Calculated properties

## Bi2TeSSe (Pm, #6)
r2SCAN+D4 results
remark: doubtful: it includes the strain energy of another functional's geometry
Bi2Te2Se–Bi2S2Se mixing energy (P2/m endmembers as reference): 25.50 meV/atom